With r²SCAN, we obtain for SnAlSc [Cmcm] a colour CIELAB (L*) of 78, a colour CIELAB (a*) of 0.00, a colour CIELAB (b*) of -1 and a colour CIELAB (C*) of 1.
Calculations on Zn2MgY3 [P4/mmm] with r²SCAN yield a colour CIELAB (L*) of 78, a colour CIELAB (a*) of -1, a colour CIELAB (b*) of 4 and a colour CIELAB (C*) of 4.